Computed values

When AsBeNa (space group P4/nmm, #129) is calculated with r²SCAN (remark: doubtful), the effective mass of electrons is 0.37 m₀.
When AlIn2N4Sc (space group Cmmm, #65) is calculated with DFT-LDA, the effective mass of electrons is 0.24 m₀.
When AsBaFeO6 (space group P312, #149) is calculated with PBEsol+U (remark: not the ground state), the effective mass of electrons is 1.26 m₀.
When AuCrO2 (space group Cmcm, #63) is calculated with r²SCAN, the effective mass of electrons is 0.85 m₀.
We ran DFT-LDA on AgAl2LiTe4 (space group I-4, #82) and found that its effective mass of electrons is 0.17 m₀.
We ran DFT-LDA on BrHILu (space group P63mc, #186) and found that its effective mass of electrons is 0.61 m₀.
When Ga2AlPAs2 (space group P3m1) is calculated with r²SCAN, the effective mass of electrons is 0.09 m₀.
When LuGe2NbO8 (space group I-4) is calculated with HSE (remark: doubtful), the effective mass of electrons is 2.37 m₀.
We ran GGA-PBEsol on InO6SbSr2 (space group C2/m, #12) and found that its effective mass of electrons is 0.35 m₀.
When Al7As3P4 (space group R3m, #160) is calculated with GGA-PBEsol, the effective mass of electrons is 0.32 m₀.
We ran GGA-PBEsol on Sr3Ti2SnO9 (space group P-3m1) and found that its effective mass of electrons is 1.16 m₀.
We ran HLE17 on Cs2S4SrZn2 (space group C2/m, #12) and found that its effective mass of electrons is 0.39 m₀.
When LiNaSe3Zr (space group C2/m, #12) is calculated with LDA (VWN), the effective mass of electrons is 0.59 m₀.
We ran GGA-PBEsol on Cd2Mg2Se5Zn (space group I-4m2, #119) and found that its effective mass of electrons is 0.12 m₀.
When CdLiO4P (space group I-4, #82) is calculated with optB88-vdW, the effective mass of electrons is 0.54 m₀.
We ran rMGGAC on Cs2K2ZnBiP (space group R3m) and found that its effective mass of electrons is 0.30 m₀.
When MgPb3Se3Te (space group R3m, #160) is calculated with r²SCAN+SOC, the effective mass of electrons is 0.78 m₀.
When HgMgZnS3 (space group Cm) is calculated with r²SCAN+D4, the effective mass of electrons is 0.18 m₀.
We ran DFT-LDA on ScTaO4 (space group I41md) and found that its effective mass of electrons is 0.84 m₀.
When Ba2ZnTe2F2 (space group P-4m2) is calculated with GGA-PBEsol, the effective mass of electrons is 0.26 m₀.
We ran GGA-PBEsol on ordered In0.25Al0.75N (space group Pm, #6) and found that its effective mass of electrons is 0.25 m₀.
We ran GGA-PBEsol on CdGaSe2Te2Tl (space group C2, #5) (remark: doubtful) and found that its effective mass of electrons is 0.07 m₀.
When Rb2BeO2 (space group I4/mmm) is calculated with BEEF-vdW, the effective mass of electrons is 0.46 m₀.
We ran DFT-LDA on In2SnS5 (space group P1) and found that its effective mass of electrons is 0.20 m₀.
We ran r²SCAN+D3(BJ) on AlF4Ga3Se4 (space group P3m1, #156) and found that its effective mass of electrons is 0.24 m₀.
We ran r²SCAN on CaO3Pd (space group R-3, #148) (remark: doubtful) and found that its effective mass of electrons is 4.79 m₀.
When Al2BaS4 (space group I422, #97) is calculated with mTASK, the effective mass of electrons is 0.74 m₀.
When Hg2MgTe5Zn2 (space group I-4m2, #119) is calculated with GGA-PBEsol, the effective mass of electrons is 0.04 m₀.
When Cd4Hg2SSe4Te (space group Cm, #8) is calculated with r²SCAN (remark: doubtful: the gap is so narrow that the bands may be inverted), the effective mass of electrons is 0.05 m₀.
We ran r²SCAN on Ag2HgTe4Zr (space group I-42m, #121) and found that its effective mass of electrons is 0.34 m₀.
We ran GGA-PBEsol on Ag3CuSr2Te4 (space group C222, #21) and found that its effective mass of electrons is 0.23 m₀.
When As6B7N (space group R3, #146) is calculated with r²SCAN, the effective mass of electrons is 0.30 m₀.